Q: What does r2SCAN meta-GGA give for Ca₃Pd₇P₄ in C2/m, No. 12?
A: The per-atom electron population of the occupied Pd(4d) states is 9.3, the E_F-referenced center of mass of the occupied Pd 4d partial DOS is -3.45 eV, the per-atom electron population of the occupied P(3p) states is 4.0 and the E_F-referenced center of mass of the occupied P 3p partial DOS is -4.07 eV.